Formula; Space group; Theory; Result
As₂NbO₈Rb; C2/m; DFT-r2SCAN; ΔEf -1.93 eV per atom
Hf5Mn4Ag; P4/mmm; DFT-r2SCAN; "volume magnetization μ0M 0.34 T; electron spin polarisation at εF -33 %"